Calculated properties

## InMe3 adsorbed on amorphous Al2O3 with 7.2 OH per nm², coverage 0.90 per nm², reacted: split into InC2H6 (on O) and CH3 (on Al), 1 In-C bond opened
HSE06-D3//r2SCAN+rVV10 results
remark: not checked against measurements; one small patch, and a learned potential made the glass; the surface is metastable, as it has a lower form; other products may be lower
adsorption energy of the reacted state relative to the gas-phase molecule (negative if exothermic): -1.26 eV

## N2O on OH/H-terminated Si(100)-(2×1), one of each per dimer, with the OH groups all on one side of the dimer row, coverage 0.85 per nm², reacted: split into N2 (unbound) and O (on Si), 1 N-O bond opened
HSE06-D3//r2SCAN+rVV10 results
remark: not checked against measurements; other products may be lower
adsorption energy of the reacted state relative to the gas-phase molecule (negative if exothermic): -4.91 eV

## ZnMe2 adsorbed on bare Ge(100), with buckled dimers (p(2×2)), coverage 0.78 per nm², reacted: split into ZnCH3 (on Ge) and CH3 (on Ge), 1 Zn-C bond opened
rev-vdW-DF2//r2SCAN+rVV10 results
remark: the same calculation in r2SCAN+rVV10 missed its lab check; other products may be lower
adsorption energy of the reacted state relative to the gas-phase molecule (negative if exothermic): -1.62 eV

## Hf(NEtMe)4 adsorbed on TiN(111), with a full layer of O in the places of the next N, and H on one O in three, coverage 0.62 per nm², reacted: HfC12H35N4 (with H3 from the surface, on O)
vdW-DF2 results
remark: not checked against measurements; an idealized termination; other products may be lower
adsorption energy of the reacted state relative to the gas-phase molecule (negative if exothermic): -2.46 eV

## ZnEt2 adsorbed on Mo(110), with half a layer of O in threefold hollows (2×1), coverage 0.89 per nm², reacted: split into ZnC2H5 (on Mo) and C2H5 (on Mo), 1 Zn-C bond opened
rev-vdW-DF2 results
remark: not checked against measurements; other products may be lower
adsorption energy of the reacted state relative to the gas-phase molecule (negative if exothermic): -1.66 eV

## SiH3/α-cristobalite SiO2(101), surface groups: 2.4 OSiMe3 nm⁻² + 2.4 OH nm⁻², coverage 0.61 per nm², reacted: split into SiCH5 (with CH3 from the surface, unbound) and H (on Si), 1 Si-H bond opened
rev-vdW-DF2//r2SCAN+rVV10 results
remark: not checked against measurements; one of several forms of this termination; other products may be lower
adsorption energy of the reacted state relative to the gas-phase molecule (negative if exothermic): -0.22 eV

## adsorbed ZrCl4 on a bare β-Ga2O3 (010) surface, coverage 0.73 per nm², reacted: split into ZrCl3 (on Ga and O) and Cl (on Ga), 1 Zr-Cl bond opened
r2SCAN+rVV10 results
remark: not checked against measurements; the surface is metastable, as it has a lower form; other products may be lower
adsorption energy of the reacted state relative to the gas-phase molecule (negative if exothermic): -4.47 eV

## W(CO)6 on clean W(110), coverage 0.88 per nm², reacted: split into WC5O5 (on W) and CO (on W), 1 W-C bond opened
rev-vdW-DF2 results
remark: the same calculation in r2SCAN+rVV10 missed its lab check; other products may be lower
adsorption energy of the reacted state relative to the gas-phase molecule (negative if exothermic): -5.13 eV

## W(CO)6 on clean Cu(111), coverage 1.14 per nm², reacted: split into WC5O5 (on Cu) and CO (on Cu), 1 W-C bond opened
r2SCAN+rVV10 results
remark: this method missed its lab check; other products may be lower
adsorption energy of the reacted state relative to the gas-phase molecule (negative if exothermic): -1.73 eV

## SiMe3F adsorbed on bare Ru(0001), coverage 0.99 per nm², reacted: split into SiC2H6F (on Ru) and CH3 (on Ru), 1 Si-C bond opened
r2SCAN+rVV10 results
remark: this method missed its lab check; other products may be lower
adsorption energy of the reacted state relative to the gas-phase molecule (negative if exothermic): -1.03 eV

## 3-hexyne adsorbed on amorphous Si3N4 with 4.3 NH2 and 4.3 NH per nm², coverage 0.86 per nm², reacted: 1 of its C on 1 N, 1 of its C on 1 Si, inserted into a surface bond, and in the surface 1 Si-N bond opened
ωB97M-V//r2SCAN+rVV10 results
remark: not checked against measurements; one small patch, and a learned potential made the glass; the surface is metastable, as it has a lower form; other products may be lower
adsorption energy of the reacted state relative to the gas-phase molecule (negative if exothermic): -1.58 eV

## H2O2 on clean Rh(111), coverage 1.01 per nm², reacted: split into O (on Rh) and OH2 (on Rh), 1 O-O and 1 O-H bonds opened and 1 O-H bond formed
RPBE results
remark: the same calculation in r2SCAN+rVV10 missed its lab check; other products may be lower
adsorption energy of the reacted state relative to the gas-phase molecule (negative if exothermic): -2.93 eV